Calculated properties

We ran DFT-r2SCAN on a regular As-As bond near the interface of Al2O3 on As-terminated In0.5Ga0.5As(001) (1.2 Å into the In0.5Ga0.5As from interface 1, the upper As-terminated (001) face of In0.5Ga0.5As against Al2O3) (remark: one site in one model; shallow levels aren't counted) and found that its stable charge state for E_F from E_V to E_C in In0.5Ga0.5As is 0.00 e.